crystal  case  method  remark  base-10 logarithm of the per-molecule reaction rate in s⁻¹ at 200 °C and p(co-reactant) = 100 Pa  base-10 logarithm of the per-molecule reaction rate in s⁻¹ at 300 °C and p(co-reactant) = 100 Pa  base-10 logarithm of the per-molecule reaction rate in s⁻¹ at 400 °C and p(co-reactant) = 100 Pa
gas-phase reaction Pd(acac)2 + HF → PdF(acac) + Hacac  acac: acetylacetonato  transition-state theory on r²SCAN-D4//PBE0-D3(BJ)  not checked against measurements; the saddle lies below the separated products; the barrier from the reactants' complex may be much higher  -6.6  -3.5  -1.4
the gas-phase reaction WOCl4 + HF → WOFCl3 + HCl  -  transition-state theory on ωB97M(2)//PBE0-D3(BJ)  not checked against measurements; the barrier from the reactants' complex may be much higher  0.1  0.6  1.0
gas-phase reaction Sn(iPr)(NMe2)3 + H2O → Sn(iPr)(NMe2)2(OH) + HNMe2  -  transition-state theory on ωB97M(2)//PBE0-D3(BJ)  not checked against measurements; the reactants first form a complex; the barrier from the reactants' complex may be much higher  1.5  1.7  1.9
gas-phase reaction Ga(NMe2)3 + H2S → Ga(NMe2)2(SH) + HNMe2  -  transition-state theory on r²SCAN-D4//PBE0-D3(BJ)  not checked against measurements; the reactants first form a complex; the barrier from the reactants' complex may be much higher  4.0  3.7  3.5
gas-phase reaction Ru(Me-amd)2(CO)2 + H2 → RuH(Me-amd)(CO)2 + HMe-amd  Me-amd: N,N'-dimethylacetamidinato  transition-state theory on CCSD(T)//PBE0-D3(BJ)  not checked against measurements; oxidative addition wasn't searched  -7.3  -5.3  -3.8
gas-phase reaction Si(nPr)Cl3 + HF → Si(nPr)FCl2 + HCl  -  transition-state theory on ωB97M(2)//PBE0-D3(BJ)  not checked against measurements; the barrier from the reactants' complex may be much higher  -11.1  -8.7  -7.0
the gas-phase reaction ZnEt2 + HF → ZnEtF + C2H6  -  transition-state theory on CCSD(T)//PBE0-D3(BJ)  not checked against measurements; the barrier from the reactants' complex may be much higher  -1.1  -0.4  0.1
gas-phase reaction Rh(allyl)(chd) + NH3 → Rh(NH2)(chd) + propene  chd: 1,3-cyclohexadiene  transition-state theory on PBE0-D3(BJ)  not checked against measurements; the saddle lies below the separated products; the barrier from the reactants' complex may be much higher  -5.2  -3.8  -2.9